DFT results

formula; symmetry; case; functional; remark; result
ScSn2BiO6; Imm2; -4.5% biaxial strain in the (001) plane; DFT-PBE; -; mean electron effective mass 0.64 electron masses
ZnSe; Fm-3m; -; PW91; -; "density of states within about 0.2 eV of the Fermi level 0.285 states/eV per atom; mean Fermi velocity 4.823 10⁵ m/s"
Cd2HgZnS4; P3m1; -3% uniaxial strain along [11-20]; LDA (VWN); -; computed band gap 0.36 eV
monoclinic HfO8Ti2Zr; P2; -; PBEsol+U; -; mean electron effective mass 0.74 electron masses
orthorhombic As2In3P; C2221; -; DFT-r2SCAN; -; "lattice constant a 6.042 Å; lattice constant b 18.11 Å; lattice constant c 6.041 Å; density 5.279 g/cm³; mean distance to the nearest neighbour 2.591 Å"
hexagonal B7N8Sc; P-6m2; -; DFT (LDA); -; density of states within about 0.4 eV of the Fermi level 0.093 states/eV per atom
tetragonal hafnium titanate; P-421m; -; DFT-HSE06; -; computed smallest direct gap 4.089 eV
CrMn3Ge4; R3; -3.6% uniaxial strain along [0001]; DFT-PBE; -; "lattice constant a 6.818 Å; lattice constant c 7.959 Å; density 7.889 g/cm³; mean distance to the nearest neighbour 2.417 Å; shortest distance from Cr to its first shell of neighbours 2.379 Å; longest distance from Cr to its first shell of neighbours 2.902 Å"
tetragonal S5Sn4Zn; I4/mmm; -; BLYP; -; lowest optical phonon at the zone centre (negative if imaginary) -153.3 cm⁻¹
P2S2Se; -; 2D sheet; DFT-HSE06; -; computed band gap 3.23 eV
orthorhombic CGe3Nb2Si2; Amm2; -; PET-OMat-S (machine-learned potential); -; volume 19.0 Å³ per atom
monoclinic AgCu2Ni; P2; -; SevenNet-0 (machine-learned potential); without LO-TO splitting; highest zone-center phonon frequency 248 cm⁻¹